DFT results

cubic Ca₄SiP₄ (space group P4̄3n) was studied in HSE06, where its calculated band gap equals 1.93 eV. KNa4Cl5 (space group R-3m) was studied in r2SCAN, where its calculated band gap equals 5.83 eV.